{"formula": "MgTa2N4", "sg": "Cmcm, #63", "case": "B interstitial (B_i)", "xc": "r2SCAN", "relaxation volume of one B interstitial [Å3]": -0.4, "M_tot(host cell + one B atom) − M_tot(host cell) [Bohr magnetons]": 0.00}
{"formula": "K2NiF4-type barium orthostannate", "xc": "r²SCAN+rVV10", "net magnetic moment μ [μ_B/atom]": 0.0}
{"formula": "Hf15PbGe16", "sg": "Cm", "xc": "r2SCAN", "bulk modulus B0 [GPa]": 127}
{"formula": "CBTSe", "sg": "Ama2, #40", "case": "face: (0 1 0)", "xc": "a search for surface states (r²SCAN)", "calculated energy range of the band gap covered by surface states [eV]": 0.21, "calculated extension of filled surface states into the gap from the valence band edge [eV]": 0.21, "calculated intrusion of empty surface bands into the bulk gap [eV]": 0.00}
{"formula": "CdInAsS", "sg": "R3m", "xc": "r²SCAN+rVV10", "D_calc [g cm⁻³]": 5.20, "decomposition energy (negative if stable) [meV atom⁻¹]": 20, "cohesive energy Ec [eV/atom]": 3.08}
{"formula": "Li4LaP2", "sg": "R-3m, #166", "xc": "r2SCAN", "bulk modulus B0 [GPa]": 54}
{"formula": "Mn7Fe3", "sg": "P2_1, #4", "xc": "r2SCAN", "G-modulus [GPa]": 53, "Young's modulus E [GPa]": 130}
{"formula": "Sc2Ni3IrGe4", "sg": "P4mm", "xc": "r2SCAN", "remark": "the magnetic order is undecided", "net magnetic moment μ [μ_B/atom]": 0.0}
{"formula": "niobium tetrafluoride", "sg": "I4/mmm, #139", "case": "(001) facet", "xc": "r²SCAN+rVV10", "specific surface energy [J/m^2]": 0.2}
{"formula": "Sc7In24AlS48", "sg": "R3, #146", "xc": "r²SCANh", "calculated energy gap including spin-orbit interaction [eV]": 2.43, "D_calc [g cm⁻³]": 4.42, "decomposition energy (negative if stable) [meV atom⁻¹]": 42}
{"formula": "V6MnSi", "sg": "Pm-3, #200", "case": "(321) facet", "xc": "r2SCAN", "workfunction [eV]": 4.0}
{"formula": "CuSn2Sb3", "sg": "Cc", "case": "(11-1) surface", "xc": "RPBE", "ΔE_ads of undissociated H2O at the RPBE level [eV]": -0.28}
{"formula": "Sm2Ni2Hg", "sg": "Cmmm, #65", "xc": "r2SCAN", "D_calc [g cm⁻³]": 9.87, "decomposition energy (negative if stable) [meV atom⁻¹]": -25, "density of states at the Fermi level [per eV per atom]": 0.67}
{"formula": "MnFeCo2", "sg": "Fm-3m", "xc": "r2SCAN", "atomic volume [Å^3/atom]": 11}
{"formula": "α-alumina", "sg": "R-3c, #167", "case": "Ca interstitial (Ca_i)", "xc": "r2SCAN", "voltage for inserting one calcium atom [V]": -5.27, "relaxation volume of one Ca interstitial [Å3]": 30.2, "M_tot(host cell + one Ca atom) − M_tot(host cell) [Bohr magnetons]": 0.00}
{"formula": "calcium orthostannate", "sg": "Pbam, #55", "case": "start: r²SCAN", "xc": "G0W0 from r²SCAN", "lowest direct r2SCAN+G0W0 bandgap [eV]": 5.21, "G₀W₀/r²SCAN gap difference Eg(direct) − Eg(fundamental) [eV]": 0.03, "observed": "band gap 5.05 eV"}
{"formula": "Ag4TeS5", "sg": "P-1", "xc": "HSE06", "calculated min. direct gap [eV]": 1.76, "calculated energy gap including spin-orbit interaction [eV]": 1.50}
{"formula": "Mn5Al6", "sg": "Immm, #71", "xc": "r2SCAN", "net magnetic moment μ [μ_B/atom]": 1.3}
{"formula": "Sc2ZrCo", "sg": "Pnma", "xc": "PBEsol", "bulk modulus B0 [GPa]": 87}
{"formula": "NiTi7(CO3)16", "sg": "P-1, #2", "case": "(101) facet, non-spin-polarized", "xc": "r2SCAN", "ionization energy [eV]": 7.6}
{"formula": "HfZrTc2", "sg": "Fm-3m, #225", "case": "(211) facet", "xc": "r²SCAN+rVV10", "workfunction [eV]": 3.9}
{"formula": "SrCaLaBiO6", "sg": "Pc, #7", "xc": "HSE06", "calculated band gap [eV]": 3.9}
{"formula": "Ho8Cr7MoO32", "sg": "I222", "xc": "r²SCAN+U", "bulk modulus B0 [GPa]": 142}
{"formula": "Zr35Ti36NiAl36", "sg": "R-3m, #166", "xc": "r2SCAN", "remark": "the magnetic order is undecided", "net magnetic moment μ [μ_B/atom]": 0.0}